First-principles data

Calculations on Mg2Cd2ZnTe5 (No. 160) (+3.38% shear deformation between [0001] and [1-100]) with DFT-PBEsol yield an energy relative to the unstrained structure of 1.341 meV per atom and a τ of 0.388 GPa. Calculations on MgBe2SeS2 (No. 9) (uniaxially strained by -2.4% along [001]) with CHGNet 0.3.0+D3(BJ) (machine-learned potential) yield an energy relative to the unstrained structure of 1.997 meV per atom and a longitudinal stress in uniaxial tension (+) or compression (−) of -1.474 GPa. Calculations on Ba2ScO3F (No. 129) (uniaxially strained by -1.6% along [001]) with PET-OMat-S (machine-learned potential) yield an energy relative to the unstrained structure of 1.196 meV per atom and a longitudinal stress in uniaxial tension (+) or compression (−) of -1.414 GPa. With PBEsol+D3(BJ), we obtain for alpha-Li2O (uniaxially strained by -1% along [001]) an energy relative to the unstrained structure of 0.484 meV per atom and a longitudinal stress in uniaxial tension (+) or compression (−) of -2.063 GPa. Calculations on Cs2Bi2O5 (No. 1) (uniaxially strained by -2.25% along [100]) with BEEF-vdW yield an energy relative to the unstrained structure of 2.196 meV per atom and a longitudinal stress in uniaxial tension (+) or compression (−) of -1.269 GPa. Calculations on Cd3ZnS3Te (No. 156) ((0001) biaxial strain, ε = -1.5%) with r²SCAN+D4 yield an energy relative to the unstrained structure of 3.363 meV per atom and an average in-plane normal stress (+ tensile, − compressive) of -1.400 GPa. With DFT-PBEsol, we obtain for Cd4SnGeO8 (No. 12) ((010) biaxial strain, ε = +1%) an energy relative to the unstrained structure of 1.607 meV per atom and an average in-plane normal stress (+ tensile, − compressive) of 1.945 GPa. Calculations on Co2RuSi2 (No. 139) ((001) biaxial strain, ε = -1%) with PET-OMat-S (machine-learned potential) yield an energy relative to the unstrained structure of 1.781 meV per atom and an average in-plane normal stress (+ tensile, − compressive) of -2.314 GPa. With DFT-r2SCAN, we obtain for zinc-blende BN (uniaxially strained by +1.2% along [001]) an energy relative to the unstrained structure of 1.881 meV per atom and a longitudinal stress in uniaxial tension (+) or compression (−) of 9.091 GPa. Calculations on Zr3SeS5 (No. 146) ((0001) biaxial strain, ε = +1%) with r²SCAN+D3(BJ) yield an energy relative to the unstrained structure of 2.302 meV per atom and an average in-plane normal stress (+ tensile, − compressive) of 1.557 GPa. With PET-OMAD-S (machine-learned potential), we obtain for C (Fd-3m) (+1.5% shear strain between [110] and [001]) an energy relative to the unstrained structure of 2.052 meV per atom and a τ of 7.899 GPa. Calculations on Y2ScInN4 (No. 65) ((001) biaxial strain, ε = +2.4%) with DFT-PBEsol yield an energy relative to the unstrained structure of 17.42 meV per atom and an average in-plane normal stress (+ tensile, − compressive) of 8.530 GPa.